{"formula": "Ba2PtAu3Sb4", "sg": "P-4m2", "xc": "r2SCAN+rVV10", "states at the Fermi level per eV per atom of its element (Ba 5d)": 0.31, "states at the Fermi level per eV per atom of its element (Pt 5d)": 0.44, "states at the Fermi level per eV per atom of its element (Au 5d)": 0.12, "states at the Fermi level per eV per atom of its element (Sb 5s)": 0.036, "states at the Fermi level per eV per atom of its element (Sb 5p)": 0.48}
{"formula": "rhombohedral YOF", "xc": "r2SCAN", "elastic constant (C11) [GPa]": 243, "elastic constant (C12) [GPa]": 104, "elastic constant (C13) [GPa]": 103, "elastic constant (C33) [GPa]": 215, "elastic constant (C44) [GPa]": 83.8, "elastic constant (C14) [GPa]": 26.0}
{"formula": "ScPt6Cu5", "sg": "P2/m", "xc": "r2SCAN", "absorption of a small sphere in water (400 to 700 nm) [μm²/μm³]": 16, "absorption of a small sphere in water (700 to 1350 nm) [μm²/μm³]": 4.3}
{"formula": "Ag2AuF6", "sg": "C2/c", "xc": "r2SCAN", "volume [Å³/atom]": 15.8}
{"formula": "Rb2CdMnF6", "sg": "Fm-3m", "xc": "r2SCAN+U", "mean electron effective mass [m_e]": 0.51}
{"formula": "RhPtAgSn", "sg": "F-43m", "xc": "r2SCAN", "interband ε2 (3 eV)": 11, "interband ε2 (5 eV)": 7.1}
{"formula": "TiMnAl6", "sg": "P4/mmm", "xc": "r2SCAN", "field gradient Vzz (Ti) [×10²¹ V/m²]": -2.13, "field gradient's asymmetry (Ti)": 0.00, "quadrupole coupling size (Ti) [MHz]": 12.7, "highest NQR line (Ti) [MHz]": 2.73, "field gradient Vzz (Mn) [×10²¹ V/m²]": -3.20, "field gradient's asymmetry (Mn)": 0.00}
{"formula": "Sc2MgAl", "sg": "Fm-3m", "xc": "r2SCAN", "absorption of a small sphere in water (400 to 700 nm) [μm²/μm³]": 18, "absorption of a small sphere in water (700 to 1350 nm) [μm²/μm³]": 4.2}